We ran DFT-PBEsol on Pt4Ni2Ge3 in Amm2 (+1% uniaxial strain along [001], other dimensions held) and found that its energy relative to the unstrained cell is 1.130 meV/atom and its uniaxial stress, positive in tension is 2.598 GPa.
When cubic ordered Al0.75Ga0.25As in P-43m, No. 215 (-2.25% biaxial strain in the (111) plane) is calculated with GFN1-xTB (tight binding), the energy relative to the unstrained cell is 9.508 meV/atom and the mean in-plane stress, positive in tension is -3.159 GPa.
When B2 HfOs (+1% biaxial strain in the (111) plane) is calculated with MACE-MPA-0 (machine-learned potential), the energy relative to the unstrained cell is 4.476 meV/atom and the mean in-plane stress, positive in tension is 4.118 GPa.
When zincblende AlP (+0.5% biaxial strain in the (110) plane) is calculated with DFT-PBEsol, the energy relative to the unstrained cell is 0.527 meV/atom and the mean in-plane stress, positive in tension is 0.868 GPa.
When monoclinic ordered Sn0.5Ge0.5Sb2Te4 in Cm, No. 8 (-0.5% biaxial strain in the (100) plane) is calculated with PET-OMAD-S+D3(BJ) (machine-learned potential), the energy relative to the unstrained cell is 0.205 meV/atom and the mean in-plane stress, positive in tension is -0.235 GPa.
When trigonal PtCuSn2 in P-3m1, No. 164 (-1.6% biaxial strain in the (0001) plane) is calculated with DFT-PBEsol (remark: doubtful), the energy relative to the unstrained cell is 5.467 meV/atom.
When trigonal ordered Ga0.5Al0.5P in P3m1, No. 156 (-3% uniaxial strain along [11-20], other dimensions held) is calculated with DFT-r2SCAN, the energy relative to the unstrained cell is 10.04 meV/atom and the uniaxial stress, positive in tension is -5.372 GPa.
When cubic ordered PbHf0.5Ti0.5O3 in Fm-3m, No. 225 (+2.4% uniaxial strain along [110], other dimensions held) is calculated with DFT-PBEsol, the energy relative to the unstrained cell is 4.404 meV/atom and the uniaxial stress, positive in tension is 5.051 GPa.
When cubic Sc3BSn in Pm-3m, No. 221 (+2% uniaxial strain along [111], other dimensions held) is calculated with DFT (LDA), the energy relative to the unstrained cell is 4.110 meV/atom and the uniaxial stress, positive in tension is 3.452 GPa.
We ran MACE-MPA-0 (machine-learned potential) on tetragonal NaLaMn2O6 in P4/mmm, No. 123 (+1.6% uniaxial strain along [110], other dimensions held) (remark: not the ground state) and found that its energy relative to the unstrained cell is 2.321 meV/atom and its uniaxial stress, positive in tension is 3.963 GPa.
When rhombohedral MgScAlO4 in R3m, No. 160 (+1.5% biaxial strain in the (0001) plane, other dimensions held) is calculated with rigid-ion Morse (force field), the energy relative to the unstrained cell is 6.114 meV/atom and the mean in-plane stress, positive in tension is 5.838 GPa.
We ran MACE-MPA-0 (machine-learned potential) on MgNb2O6 in P-421m (+0.75% uniaxial strain along [110]) and found that its energy relative to the unstrained cell is 0.604 meV/atom and its uniaxial stress, positive in tension is 2.114 GPa.
We ran DFT (LDA) on NiO in P42/mmc (+2% uniaxial strain along [100]) and found that its energy relative to the unstrained cell is 2.727 meV/atom and its uniaxial stress, positive in tension is 4.724 GPa.
We ran DFT-PBE on monoclinic BaGa2As2 in P2_1/c, No. 14 (+1.2% biaxial strain in the (001) plane) and found that its energy relative to the unstrained cell is 1.118 meV/atom and its mean in-plane stress, positive in tension is 0.566 GPa.
We ran PET-OMat-S+D3(BJ) (machine-learned potential) on monoclinic LaLuTa2O8 in C2, No. 5 (+1% biaxial strain in the (001) plane) and found that its energy relative to the unstrained cell is 1.732 meV/atom and its mean in-plane stress, positive in tension is 2.061 GPa.
When cubic Rb4SeS4 in P-43m, No. 215 (+1.5% shear strain between [110] and [001]) is calculated with MACE-MPA-0 (machine-learned potential), the energy relative to the unstrained cell is 0.140 meV/atom and the shear stress is 0.082 GPa.
When monoclinic LaYTa2O8 in P2, No. 3 (+2.4% biaxial strain in the (001) plane) is calculated with SevenNet-l3i5 (machine-learned potential), the energy relative to the unstrained cell is 8.636 meV/atom and the mean in-plane stress, positive in tension is 4.129 GPa.
We ran DFT-PBEsol on rhombohedral ordered Ge0.25Si0.75 in R3m, No. 160 (-1% biaxial strain in the (0001) plane) and found that its energy relative to the unstrained cell is 2.743 meV/atom and its mean in-plane stress, positive in tension is -2.129 GPa.
We ran DFT-PBEsol on tetragonal BaTiO3 in P4mm (+1.2% uniaxial strain along [110]) and found that its energy relative to the unstrained cell is 1.472 meV/atom and its uniaxial stress, positive in tension is 3.176 GPa.
When orthorhombic Ba2SrTi3O9 in Pmm2, No. 25 (-3.6% uniaxial strain along [001]) is calculated with DFT-PBE, the energy relative to the unstrained cell is 4.319 meV/atom and the uniaxial stress, positive in tension is -3.106 GPa.
When 1T-SnSe2 (+1% uniaxial strain along [1-100]) is calculated with r2SCAN+rVV10, the energy relative to the unstrained cell is 0.759 meV/atom and the uniaxial stress, positive in tension is 0.983 GPa.
We ran PBE+D3 on cubic CsPbBr3 in Pm-3m, No. 221 (+5.4% shear strain between [110] and [001]) and found that its energy relative to the unstrained cell is 2.566 meV/atom and its shear stress is 0.365 GPa.
We ran DFT-PBEsol on orthorhombic In2GaSb2Bi in Imm2, No. 44 (-1.5% uniaxial strain along [001]) and found that its energy relative to the unstrained cell is 0.873 meV/atom and its uniaxial stress, positive in tension is -0.498 GPa.
When monoclinic ordered AlP0.5As0.5 in Pm, No. 6 (+1.6% uniaxial strain along [010], other dimensions held) is calculated with DFT-PBE, the energy relative to the unstrained cell is 2.368 meV/atom and the uniaxial stress, positive in tension is 2.169 GPa.